RuRh<sub>2</sub>Pt<sub>6</sub> in C2/m, No. 12, neutral ruthenium vacancy defect, 36-atom cell, μ<sub>i</sub> = μ<sub>i</sub>(pure element) / SCAN+rVV10 (remark: doubtful: it includes the strain energy of another functional's geometry) / formation energy: 0.76 eV
K<sub>2</sub>SrZn<sub>2</sub>S<sub>4</sub> in C2/m, No. 12, neutral strontium self-interstitial, 27-atom cell, μ<sub>i</sub> = μ<sub>i</sub>(pure element) / r2SCAN+rVV10 / formation energy: 0.58 eV
Ga<sub>7</sub>P<sub>6</sub>As in R3m, No. 160, neutral interstitial copper atom, 42-atom cell, μ<sub>i</sub> = μ<sub>i</sub>(pure element) / r²SCAN / formation energy: 2.39 eV
CaMgGe in P4/nmm, No. 129, neutral magnesium vacancy defect, 48-atom cell, μ<sub>i</sub> = μ<sub>i</sub>(pure element) / PET-OMAD-S+D3(BJ) (machine-learned potential) / formation energy: 1.68 eV
Nb<sub>5</sub>SnGe<sub>2</sub> in Fmmm, No. 69, neutral germanium vacancy defect (site 1 of 2), 32-atom cell, μ<sub>i</sub> = μ<sub>i</sub>(pure element) / r2SCAN+D3(BJ)-ATM / formation energy: 3.00 eV
TaNb<sub>5</sub>C<sub>3</sub> in R3, No. 146, neutral niobium vacancy defect (site 2 of 3), 36-atom cell, μ<sub>i</sub> = μ<sub>i</sub>(pure element) / r2SCAN+SOC (remark: doubtful: it includes the strain energy of another functional's geometry) / formation energy: 5.20 eV
BaPt<sub>2</sub>InSn in P-1, No. 2, neutral interstitial carbon atom, 30-atom cell, μ<sub>i</sub> = μ<sub>i</sub>(pure element) / r²SCAN / formation energy: 2.16 eV
Sn<sub>2</sub>Ge<sub>3</sub>SeTe<sub>4</sub> in Cm, No. 8, neutral tellurium vacancy defect (site 3 of 4), 30-atom cell, μ<sub>i</sub> = μ<sub>i</sub>(pure element) / optPBE-vdW (remark: doubtful: it includes the strain energy of another functional's geometry) / formation energy: 1.66 eV
NbTi<sub>5</sub>Si<sub>6</sub> in Immm, No. 71, neutral silicon vacancy defect (site 1 of 3), 24-atom cell, μ<sub>i</sub> = μ<sub>i</sub>(pure element) / MACE-MPA-0 (machine-learned potential) / formation energy: 1.80 eV
KGa in Pnma, No. 62, neutral gallium vacancy defect, 32-atom cell, Ga-rich growth conditions / HSE06 (remark: doubtful: it includes the strain energy of another functional's geometry) / formation energy: 0.99 eV
Sr2Rh5Zn5 in Pmmm, neutral Ar interstitial, 24-atom cell, from the pure elements / r²SCAN / formation energy: 4.39 eV
Fe2Pd6Au in Fmmm, neutral Pd-on-Fe antisite, 27-atom cell, from the pure elements / r²SCAN / formation energy: 0.18 eV
Ga<sub>7</sub>BAs<sub>4</sub>Sb<sub>4</sub> in P1, No. 1, neutral gallium vacancy defect (site 1 of 7), 32-atom cell, μ<sub>i</sub> = μ<sub>i</sub>(pure element) / SCAN+rVV10 (remark: doubtful: it includes the strain energy of another functional's geometry) / formation energy: 1.73 eV
PbRu<sub>2</sub>ZrO<sub>6</sub> in R3, No. 146, neutral lead vacancy defect, 40-atom cell, μ<sub>i</sub> = μ<sub>i</sub>(pure element) / LDA (remark: doubtful: it includes the strain energy of another functional's geometry) / formation energy: 1.62 eV
Pd<sub>8</sub>Si<sub>2</sub>P in P-1, No. 2, neutral silicon vacancy defect, 33-atom cell, μ<sub>i</sub> = μ<sub>i</sub>(pure element) / r²SCAN / formation energy: 2.69 eV
Ba<sub>4</sub>Sc<sub>3</sub>O<sub>10</sub> in I4/mmm, No. 139, neutral barium vacancy defect (9-fold site), 34-atom cell, μ<sub>i</sub> = μ<sub>i</sub>(pure element) / PBEsol / formation energy: 9.30 eV